Computed values

At the PBEsol level, a sheet of MoW2S6 shows a theoretical widest gap near the Fermi level of 1.789 eV and a theoretical gap between filled and empty levels of 1.789 eV.
According to PBE, willemite-II silicon nitride has a theoretical widest gap near the Fermi level of 4.055 eV and a theoretical gap between filled and empty levels of 4.055 eV. Measurements on Si3N4 (amorphous) find a band gap of 5.0 eV (298 K).
According to PBE, a neutral Zr_i center in ZrO2 (zirconia) (P4_2/nmc) (24-atom supercell at -1.2% (001) epitaxial strain) has a theoretical widest gap near the Fermi level of 1.765 eV and a theoretical gap between filled and empty levels of 1.337 eV. When undoped ZrO2 (tetragonal, P42/nmc) is measured, the band gap is 5.8 eV.
According to PBEsol, a neutral V_O center in NaCuO (I4/mmm) (36-atom host supercell) has a theoretical widest gap near the Fermi level of 1.406 eV and a theoretical gap between filled and empty levels of 1.406 eV.